First-principles data

Formula  System  Functional  Remark  Electron affinity χ [eV]
SnGeSb$_4$Te$_8$  free-standing 2D crystal, +1.6% uniaxial strain in its plane, at right angles to a shortest lattice vector  DFT-PBE  doubtful  5.0
BiSbS$_3$  free-standing 2D crystal, on the lattice of BiSbSe3  DFT-PBE  doubtful  5.7
NiClI  free-standing 2D crystal, +2.4% biaxial strain in its plane  DFT-HSE06  doubtful  3.6
Sn$_3$GeSSe$_2$Te  free-standing 2D crystal  PBE+rVV10L  doubtful  3.5
ZrSe$_2$  free-standing 2D crystal  DFT-PBE  -  5.1
GaSe  free-standing 2D crystal, +2.25% biaxial strain in its plane  DFT-PBEsol  -  4.2
AlBAs$_2$  free-standing 2D crystal  DFT (LDA)  -  3.6
InSbTe$_3$  free-standing 2D crystal  PBE+D3  doubtful  4.6
Ge$_2$TeSe  free-standing 2D crystal, -1% uniaxial strain along a shortest lattice vector  HSE06@PBE  -  3.3
GeSe  free-standing 2D crystal  HSE06@PBE  -  3.1
Sn$_2$GeS$_5$Se  free-standing 2D crystal  DFT-PBE  doubtful  5.5
GeSb$_2$Se$_2$Te$_2$  free-standing 2D crystal  DFT-PBEsol  doubtful  5.3
SnSe  free-standing 2D crystal, +4.8% biaxial strain in its plane  DFT-PBE  -  3.6
GeSSe  free-standing 2D crystal, on the lattice of SnSSe  DFT-HSE06  doubtful  6.0
PtS2  sheet, on the lattice of PtSe2  DFT-PBEsol  -  4.8
InGaS2  sheet  DFT-HSE06  -  4.1